Within PBEsol on HSE06 geometries, Ru on Zn's site in wurtzite ZnO in P63mc (charge +3, spin 1/2, about Cs symmetry, nucleus: O with 1 Ru at 1.77 Å and 2 Zn at 2.17 Å, 1.77 Å from the atom with the most spin) is found to have a ¹⁷O isotropic hyperfine coupling constant of -5.89 MHz, an A_dip(¹⁷O) (A∥ = A_iso + 2A_dip) of -25.4 MHz and a Voronoi spin population of the atom of 0.156 electrons.